rev-vdW-DF2//r2SCAN+rVV10 predicts that acetylacetone (enol) adsorbed on bare α-quartz SiO2(0001), closed by siloxane bridges (coverage 0.70 per nm², intact) (remark: not checked against measurements) has a binding energy to the surface (negative if bound) of -0.44 eV.

r²SCAN gives self-diffusion along a symmetrical (11-21)[1-100] tilt grain boundary in hexagonal close-packed ruthenium (remark: this method missed its lab check) a Q ∥ [1-100] (incl. any defect formation) of 3.09 eV, a Q ∥ [11-2-6] (incl. any defect formation) of 3.20 eV and a minimum activation energy over directions, referenced to bulk diffusion of -2.18 eV.